compound  symmetry  case  theory  remark  energy relative to the unstrained cell [meV/atom]  mean in-plane stress, positive in tension [GPa]
tetragonal O$_3$PbTi  P4mm  +1.6% biaxial strain in the (001) plane  DFT (PBE)  doubtful: it relaxed to a cell whose proportions differ from the given one's by over 8%  3.510  2.374
Cs$_4$Cu$_6$Te$_5$  P31m  +2.4% biaxial strain in the (11-20) plane, other dimensions held  DFT (PBE)  -  1.645  0.309